Relaxed structures from a DFT study of Be on Ga's site next to Li on Ga's site in Ga2O3 (C2/m); on the Ga site with 4 O at a mean 1.84 Å and the Ga site with 4 O at a mean 1.84 Å

They can include metastable forms, forms that only their symmetry keeps from distorting, and reference structures, such as a clean host or a free molecule. Many lattices were held, and may come from another functional. Learned potentials proposed many of the starting structures, and made any amorphous part.

A supercell with the defect (1 Be, 66 Ga, 1 Li and 102 O atoms, net moment 1 μB), relaxed in HSE06:
170
Lattice="-3.3507 -4.5598 -11.2842 -1.3888 -12.1593 5.641 -10.8679 6.0797 -5.6454" pbc="T T T"
Ga -13.528 1.508 -15.274
O -13.048 -4.593 -13.469
O -13.051 -1.54 -13.491
O -13.08 1.501 -13.498
Ga -10.184 -3.029 -12.935
Ga -10.172 0.017 -12.947
O -9.188 -1.509 -12.655
O -9.184 -4.547 -12.648
Ga -13.401 -6.113 -12.312
Ga -13.373 -3.059 -12.316
Ga -13.388 -0.018 -12.334
O -5.374 -4.558 -11.683
O -11.516 -6.091 -11.594
O -11.512 -3.037 -11.622
O -11.511 -0.004 -11.646
O -13.548 -7.568 -10.902
O -7.438 -6.078 -10.926
O -13.541 -4.589 -10.87
O -7.442 -3.047 -10.92
O -13.554 -1.542 -10.902
Ga -5.552 -3.05 -10.258
Ga -11.695 -10.622 -10.236
Ga -5.548 -6.091 -10.249
Ga -11.665 -1.54 -10.236
Ga -11.681 1.514 -10.241
Ga -11.694 -7.564 -10.143
Ga -11.696 -4.63 -10.118
O -9.776 -7.597 -9.912
O -3.642 -6.095 -9.923
O -9.782 -4.563 -9.907
O -9.76 -1.526 -9.905
O -9.766 1.519 -9.918
Ga -8.791 -9.111 -9.623
Ga -8.794 -6.08 -9.638
Ga -8.787 -3.054 -9.624
Ga -8.782 0 -9.623
O -12.022 -12.148 -9.075
O -5.887 -7.612 -9.079
O -5.885 -4.57 -9.09
O -5.911 -1.534 -9.088
O -12.009 -0.015 -9.077
O -11.982 3.067 -9.11
O -12.001 -9.103 -9.046
O -11.961 -3.077 -9.018
O -11.892 -6.085 -8.835
O -8.328 -12.144 -7.858
O -8.388 -6.051 -7.866
O -8.416 -9.058 -7.831
O -8.45 -3.097 -7.817
O -8.342 -0.007 -7.843
Ga -5.423 -10.65 -7.299
Ga -11.56 -9.085 -7.277
Ga -5.412 -7.626 -7.306
Ga -5.381 -4.571 -7.325
Ga -5.429 -1.519 -7.316
Ga -11.566 -0.003 -7.3
Ga -11.572 3.04 -7.322
Be -11.752 -6.268 -7.242
Ga -11.615 -3.022 -7.249
O -4.442 -12.172 -7.012
O -10.582 -10.616 -7.001
O -4.414 -9.145 -7.014
O -4.423 -6.103 -7.024
O -4.432 -3.033 -7.032
O -10.59 -1.53 -6.982
O -10.589 1.519 -7.016
O -10.582 4.55 -7.049
O -10.728 -7.482 -6.813
Ga -8.669 -13.668 -6.7
Ga -8.668 -10.614 -6.7
Ga -2.54 -3.053 -6.713
Ga -8.662 -1.523 -6.681
Ga -8.678 1.532 -6.689
Ga -8.68 -7.529 -6.638
Ga -8.534 -4.602 -6.611
O -10.73 -4.538 -6.394
O -12.918 -6.092 -6.131
O -6.781 -13.68 -6.03
O -6.781 -10.643 -6.026
O -12.939 -9.145 -6.032
O -6.742 -7.644 -6.024
O -6.686 -4.506 -6.014
O -6.765 -1.509 -6.016
O -6.789 1.52 -6.016
O -8.834 -12.159 -5.285
O -8.82 -9.114 -5.291
O -8.704 -6.059 -5.347
O -2.701 -4.574 -5.273
O -8.753 -3.015 -5.27
O -2.702 -1.505 -5.298
O -8.832 -0.006 -5.268
O -8.836 3.033 -5.293
O -11.044 -4.495 -4.962
Ga -13.079 -7.589 -4.697
Ga -6.957 -12.162 -4.605
Ga -6.931 -9.112 -4.619
Ga -6.957 -6.082 -4.563
Ga -6.883 -3.022 -4.579
Ga -6.947 0.008 -4.59
Ga -6.963 3.054 -4.603
O -11.129 -7.615 -4.534
O -5.041 -15.213 -4.292
O -5.05 -12.168 -4.289
O -5.027 -9.121 -4.288
O -5.034 -6.078 -4.279
O -4.993 -3.025 -4.268
O -11.146 -1.531 -4.284
O -5.035 0.002 -4.275
O -11.156 1.506 -4.262
Li -10.039 -6.102 -4.052
Ga -4.061 -13.691 -4.013
Ga -4.068 -10.647 -3.992
Ga -10.15 -9.119 -4.01
Ga -4.054 -7.597 -3.988
Ga -4.042 -4.565 -3.98
Ga -10.104 -3.021 -4.035
Ga -4.023 -1.502 -3.988
Ga -10.165 -0.007 -3.962
Ga -10.163 3.03 -3.985
O -7.288 -10.638 -3.453
O -7.261 -7.614 -3.438
O -7.235 -4.533 -3.429
O -7.268 -1.511 -3.415
O -7.282 1.528 -3.431
O -9.762 -3.079 -2.255
O -3.609 -13.7 -2.242
O -3.631 -10.618 -2.223
O -9.742 -9.114 -2.236
O -3.606 -7.588 -2.211
O -9.754 -6.084 -2.226
O -3.581 -4.557 -2.204
O -3.562 -1.507 -2.215
O -3.578 1.53 -2.221
Ga -6.842 -10.641 -1.676
Ga -6.849 -7.586 -1.662
Ga -6.831 -4.549 -1.644
Ga -6.826 -1.508 -1.63
O -5.841 -12.155 -1.394
O -5.871 -9.114 -1.37
O -5.845 -6.075 -1.365
O -11.952 -4.557 -1.387
O -5.831 -3.028 -1.361
Ga -3.919 -12.168 -1.116
Ga -3.983 -9.104 -1.07
Ga -10.041 -7.551 -1.12
Ga -10.019 -4.63 -1.104
Ga -3.924 -3.033 -1.053
Ga -3.916 0.007 -1.056
Ga -3.938 -6.074 -1.042
O -2.117 -9.09 -0.387
O -8.174 -7.603 -0.36
O -2.044 -6.088 -0.359
O -2.04 -3.047 -0.371
O -8.168 -4.548 -0.35
O -4.123 -10.642 0.347
O -4.105 -7.599 0.377
O -10.215 -6.07 0.393
O -4.092 -4.563 0.372
Ga -2.262 -10.671 0.912
Ga -2.208 -7.605 1.047
Ga -2.201 -4.568 1.047
O -6.437 -9.111 1.37
O -6.432 -6.067 1.374
Ga -5.457 -10.63 1.653
Ga -5.457 -7.589 1.656
O -2.397 -12.138 2.129
O -2.413 -9.186 2.16
O -2.54 -6.095 2.212
Ga -2.051 -12.156 3.941
Ga -2.075 -9.133 3.968

A supercell with the defect (1 Be, 66 Ga, 1 Li and 102 O atoms, net moment 3 μB), relaxed in HSE06:
170
Lattice="-3.3507 -4.5598 -11.2842 -1.3888 -12.1593 5.641 -10.8679 6.0797 -5.6454" pbc="T T T"
Ga -13.541 1.513 -15.266
Ga -13.531 -1.531 -15.249
O -13.037 -4.57 -13.47
O -13.057 -1.523 -13.485
O -13.082 1.509 -13.501
Ga -10.187 -3.026 -12.929
Ga -10.177 0.032 -12.95
O -9.195 -1.499 -12.665
O -9.198 -4.552 -12.649
Ga -13.392 -6.071 -12.308
Ga -13.377 -3.044 -12.311
Ga -13.404 -0.003 -12.323
O -5.382 -4.558 -11.679
O -11.516 0.006 -11.65
O -11.52 -6.094 -11.581
O -11.518 -3.028 -11.626
O -13.553 -7.585 -10.872
O -7.437 -6.08 -10.932
O -13.547 -4.585 -10.876
O -7.444 -3.043 -10.923
O -13.566 -1.526 -10.909
Ga -5.56 -3.042 -10.254
Ga -11.669 -10.615 -10.241
Ga -5.552 -6.09 -10.248
Ga -11.672 -1.534 -10.23
Ga -11.677 1.519 -10.244
Ga -11.691 -7.515 -10.082
Ga -11.693 -4.606 -10.106
O -9.776 -7.601 -9.914
O -3.635 -6.092 -9.95
O -9.773 -4.559 -9.911
O -9.762 -1.527 -9.912
O -9.761 1.516 -9.913
Ga -8.779 -9.11 -9.622
Ga -8.789 -6.079 -9.636
Ga -8.782 -3.049 -9.616
Ga -8.783 -0.005 -9.625
O -12.01 -12.142 -9.093
O -11.992 -9.097 -9.056
O -5.87 -7.613 -9.085
O -5.875 -4.566 -9.096
O -5.896 -1.525 -9.086
O -12.006 -0.006 -9.078
O -11.976 3.067 -9.111
O -11.994 -3.049 -9.038
O -11.904 -6.065 -8.843
O -8.337 -12.142 -7.851
O -8.326 -6.079 -7.884
O -8.401 -9.068 -7.832
O -8.399 -3.092 -7.824
O -8.335 -0.025 -7.846
Ga -5.425 -10.653 -7.299
Ga -11.573 -9.054 -7.273
Ga -5.414 -7.623 -7.305
Ga -5.436 -4.568 -7.312
Ga -11.566 -3.103 -7.263
Ga -5.434 -1.515 -7.305
Ga -11.557 -0.028 -7.301
Ga -11.557 3.034 -7.332
Be -11.61 -6.073 -7.191
O -10.554 4.572 -7.081
O -4.436 -12.174 -7.001
O -10.592 -10.596 -7.009
O -4.416 -9.144 -7.013
O -4.441 -6.089 -7.029
O -4.453 -3.042 -7.034
O -10.588 -1.559 -6.99
O -10.581 1.508 -7.012
O -10.7 -7.471 -6.815
O -10.696 -4.685 -6.802
Ga -8.672 -13.67 -6.7
Ga -8.675 -10.614 -6.693
Ga -2.558 -3.05 -6.699
Ga -8.672 -1.549 -6.678
Ga -8.669 1.496 -6.7
Ga -8.664 -7.539 -6.648
Ga -8.67 -4.621 -6.641
O -12.896 -6.077 -6.102
O -6.773 -13.689 -6.028
O -6.78 -10.648 -6.02
O -12.948 -9.145 -6.034
O -6.737 -7.649 -6.015
O -6.742 -4.518 -6.007
O -6.777 -1.513 -6.007
O -6.788 1.531 -6.015
O -8.723 -6.083 -5.36
O -8.832 -12.163 -5.285
O -8.816 -9.126 -5.282
O -2.711 -4.57 -5.272
O -8.812 -3.034 -5.266
O -2.713 -1.518 -5.297
O -8.829 -0.002 -5.272
O -8.835 3.038 -5.27
Ga -13.08 -7.576 -4.704
Ga -6.956 -12.154 -4.604
Ga -6.938 -9.108 -4.608
O -11.138 -7.637 -4.553
Ga -6.971 -6.074 -4.598
Ga -6.93 -3.044 -4.593
Ga -6.948 -0.006 -4.585
Ga -6.939 3.036 -4.585
O -11.135 -4.525 -4.531
O -5.034 -15.206 -4.321
O -5.048 -12.155 -4.286
O -5.035 -9.113 -4.276
O -5.049 -6.075 -4.274
O -5.025 -3.031 -4.263
O -5.037 0.005 -4.274
O -11.15 1.505 -4.264
Li -10.133 -6.084 -4.21
O -11.148 -1.526 -4.25
Ga -4.083 -13.68 -3.982
Ga -4.065 -10.635 -3.986
Ga -10.155 -9.115 -4.005
Ga -4.056 -7.589 -3.984
Ga -4.055 -4.561 -3.981
Ga -10.144 -3.049 -3.981
Ga -4.039 -1.511 -3.991
Ga -10.16 -0.01 -3.962
O -7.287 -10.634 -3.442
O -7.293 -7.596 -3.428
O -7.285 -4.555 -3.418
O -7.285 -1.522 -3.416
O -7.283 1.524 -3.43
O -3.616 -13.701 -2.227
O -3.617 -10.617 -2.222
O -9.758 -9.113 -2.22
O -3.602 -7.586 -2.21
O -9.837 -6.082 -2.244
O -3.585 -4.554 -2.207
O -9.733 -3.051 -2.195
O -3.578 -1.51 -2.217
O -3.593 1.527 -2.216
Ga -6.823 -10.644 -1.667
Ga -6.812 -7.595 -1.667
Ga -6.812 -4.551 -1.651
Ga -6.841 -1.514 -1.631
O -5.83 -12.159 -1.384
O -5.849 -9.118 -1.365
O -5.831 -6.075 -1.362
O -11.928 -4.578 -1.435
O -5.836 -3.028 -1.355
Ga -3.885 -12.158 -1.098
Ga -3.943 -9.108 -1.058
Ga -3.919 -3.031 -1.055
Ga -3.932 0.004 -1.057
Ga -10.071 -7.652 -0.985
Ga -3.921 -6.075 -1.043
Ga -10.05 -4.509 -0.964
O -2.075 -9.095 -0.379
O -8.186 -7.58 -0.396
O -2.033 -6.082 -0.358
O -8.184 -4.616 -0.391
O -2.024 -3.037 -0.381
O -4.104 -10.637 0.348
O -4.093 -7.593 0.369
O -10.23 -6.074 0.368
O -4.082 -4.554 0.369
Ga -2.213 -10.666 0.944
Ga -2.196 -7.613 1.048
Ga -2.193 -4.573 1.045
O -6.423 -9.111 1.363
O -6.415 -6.071 1.367
Ga -5.435 -10.635 1.647
Ga -5.434 -7.592 1.658
O -2.479 -12.16 2.15
O -2.502 -9.156 2.184
O -2.541 -6.091 2.213
Ga -2.096 -12.159 3.937
Ga -2.077 -9.13 3.962
